## C1 N1 Ta1 Ti1 (R3m)
r2SCAN results
phonon contribution to the basal-plane electrical resistivity at 300 K: 15.10 uOhm cm
300 K lattice-scattering resistivity along c: 27.71 uOhm cm
EPC constant λ: 0.637
average distance an electron travels between collisions at 300 K: 4.789 nm